LiCu2SbSe4 (I-42m) / r2SCANh / calculated smallest direct gap: 0.748 eV
Mg₂SO₄ (P2/c) / HSEsol / calculated smallest direct gap: 1.784 eV